Simulation summary

compound  space group  case  method  remark  result
gas-phase dissociative electron attachment e⁻ + SiPh(OMe)3 → Si(OMe)3⁻ + Ph  -  -  r2SCAN-D4//ωB97X-D3(BJ)  not checked against measurements  minimum energy thermochemically required for the reaction at 0 K 2.99 eV
diamond cubic Si  Fd-3m  Ti on Si's site, charge -1, spin 1/2, about D2d symmetry, nucleus: Si with 3 Si at 2.33 to 2.34 Å and 1 Ti at 2.50 Å, 2.5 Å from the atom with the most spin, mean of 4 alike  DFT-HSE06  sensitive to the k-mesh; the isotropic part lacks core polarization  weakest principal silicon-29 hyperfine coupling 33.9 MHz; middle principal silicon-29 HFC value by magnitude 34.7 MHz; largest-magnitude principal value of the ²⁹Si hyperfine tensor 38.8 MHz
a-In-Zn-O (cation ratio In:Zn = 1:3)  -  Zn atom (bonded to 4 O; 3.33 Å from the defect) at interstitial H (charge -1; as a hydroxyl; nearest metals Zn at 2.6 Å, In at 2.7 Å, In at 2.8 Å, Zn at 2.9 Å and Zn at 2.9 Å)  DFT-r2SCAN  such values missed their lab check; a learned potential made the glass; it may ionize in a larger cell; metals trap two of the electrons, and in HSE06 such forms are almost never as stable as charge +1  ⁶⁷Zn C_Q 22.9 MHz; asymmetry η_Q of the quadrupole coupling tensor 0.61
gaseous CFClBr  -  name: bromochlorofluoromethyl radical  ωB97M-V//ωB97X-D3(BJ)  -  cation energy change on optimisation from the neutral molecule's geometry -0.97 eV; E(anion//anion) − E(anion//neutral) -1.35 eV
TiN(111), with a full layer of F in the places of the next N  -  reaction F* + BuSH → SBu* + HF (BuSH = butanethiol), 0.93 nm² cell  rev-vdW-DF2//r2SCAN+rVV10  not checked against measurements  reaction energy from the separated reactants to the adsorbed products -0.22 eV; reaction energy including product desorption, relative to the separated reactants 0.09 eV; product desorption energy 0.30 eV
β-Si3N4  -  N self-interstitial, net spin 1 μB at charge -2 and 0 μB at charge -3, in a metastable form at charge -2  DFT-HSE06  one charge is never the lowest (negative U); an unsure charge correction; from an extrapolated curve; such barriers missed their lab check, and real ones can be far lower  Marcus barrier for conduction-band electron capture by the -2 charge state 2.12 eV; classical barrier for hole capture at charge state -3 (configuration-coordinate diagram) 0.43 eV; Marcus-theory energy barrier to hole capture, initial charge -3 0.33 eV
wurtzite GaN  P63mc  Ga vacancy, charge -3, atom: N with 3 Ga at 1.84 to 1.85 Å, 2.1 Å from the defect  DFT-r2SCAN  -  net Bader charge on N in the ground state -1.58 e; change in N Bader charge relative to the perfect crystal 0.03 e
gas-phase reaction MoO2Br2 + SiH(NH2)3 → MoH(O)(OSi(NH2)3)Br2  -  second reactant: a molecular model of a hydride on nitride; surface modeled: silicon nitride  ωB97X-D3(BJ)  the new group bends back onto the metal, which a surface may not allow  interatomic distance of the former Si–H bond in the product 3.79 Å; MBO(Si···H) for the cleaved bond in the product 0.00; new Mo–H bond length in the product 1.67 Å; Mayer bond order of the product's new molybdenum–hydrogen bond 0.91; new Si–O bond length in the product 1.67 Å; Mayer bond order of the product's new silicon–oxygen bond 1.01
t-phase HfO2 (space group P42/nmc) with 6.25 cation% Ce  -  clamped to the polar phase's (001) plane at 0% biaxial strain, in its own lowest orientation, one quasi-random Hf30Ce2O64 cell  HSE06 on r2SCAN+rVV10 geometries  the same calculation in r2SCAN+rVV10 missed its lab check  ΔE relative to the polar Pca2_1 film 68.0 meV per formula unit
amorphous SiO2 with 4.1 OH/nm²  -  reaction O-H* + RuCp2 → O-Ru(C5H5)* + CpH (RuCp2 = bis(cyclopentadienyl)ruthenium), 1.45 nm² cell  rev-vdW-DF2//r2SCAN+rVV10  r2SCAN+rVV10 missed its lab check on barriers; one patch of a glass that a learned potential made; the adsorbed and transition states count from slightly different forms of the surface; the reference surface relaxed to a lower form; the slab has a lower form  E_TS − E_IS, with the adsorbed state as initial state (IS) 1.57 eV
thermal ALD of Rh on the Rh(111) surface from alternating pulses of [RhCl(PF3)2]2 and Zn(C2H5)2  -  doses: 10 Pa for 2 s then 100 Pa for 10 s, with 5 s purges  a mean-field microkinetic model on rev-vdW-DF2 (worse than guessing on published processes)  this model missed its lab check; saturation is unsure, as dense layers rebuild the surface; no growth of Rh, with solid C favoured; that may be false, as this functional puts deposition too far uphill  net Rh GPC at 100 °C 0.00 atoms/nm²; net Rh GPC at 200 °C 0.0092 atoms/nm²
thermal ALD of MoSi2 on Si-terminated tetragonal MoSi2(112) from Mo(N(CH3)2)4, then SiH3Cl  -  doses: 10 Pa for 2 s then 100 Pa for 10 s, with 5 s purges  a mean-field microkinetic model on RPBE//rev-vdW-DF2 (worse than guessing on published processes)  this model missed its lab check; growth from the precursor alone may be false; the model has no sink for the precursor's carbon, so any that stays limits growth; no growth of MoSi2; that may be false, as this functional puts deposition too far uphill  net Mo GPC at 400 °C 0.00 atoms/nm²; net Si GPC at 400 °C 0.00 atoms/nm²
tetragonal HfCuSiAs  P4/nmm  r2SCAN structure  PBEsol + Boltzmann transport with a constant relaxation time  the same calculation in r2SCAN missed its lab check on Hall coefficients for a constant mean free path; a component's sign depends on the scattering that is assumed; so anisotropic that a polycrystal's value can lie far from the mean  initial slope dρ_H/dB of the ordinary Hall resistivity for B ∥ a at 295 K (negative if electron-like) -4.11 ×10⁻¹⁰ m³/C; initial slope dρ_H/dB of the ordinary Hall resistivity at 295 K for B ∥ c (negative if electron-like) 3.79 ×10⁻¹⁰ m³/C; directional mean of the ordinary Hall coefficient for ω_cτ ≪ 1 at 295 K (R_H < 0 for electrons) -1.47 ×10⁻¹⁰ m³/C
cleavage of the Ge–H bond in the germanium cluster model GeH(GeH3)2–H by HF in aqueous solution  -  3 further explicit waters, etchant at 1 mol/L, direct path with no adduct  ωB97M-V/SMD//B3LYP-D4  this method missed its lab check  G(reactant complex) − G(separated reactants) at 25 °C 28.4 kJ mol⁻¹; relative Gibbs free energy of the TS for Ge–F formation, Ge–H cleavage and 4 H transfers at 25 °C (separated reactants = 0) 145.4 kJ mol⁻¹; Gibbs free energy of the product complex relative to the separated reactants at 25 °C 16.3 kJ mol⁻¹
BN  F-43m  Na on B's site, charge -2, no free-carrier scattering, 1e20 defects/cm³, 300 K, relaxation-time approximation  r2SCAN + T-matrix and Boltzmann transport  this method missed its lab check on dopants that give free carriers; the defect's scattering is probably a little low  phonon frequency at 50% thermal conductivity accumulation 6.4 THz; phonon mean-free-path threshold below which 50% of heat conduction occurs 170 nm
antipolar orthorhombic (Pbca) Hf0.5Zr0.5O2 with Cr on 6.25% of the cation sites and compensating vacancies on 1.56% of the O sites  -  stress-free, one quasi-random Hf15Zr15Cr2O63 cell  HSE06 on r2SCAN+rVV10 geometries  not checked against measurements  total energy relative to the ferroelectric orthorhombic phase (Pca21) -3.1 meV per formula unit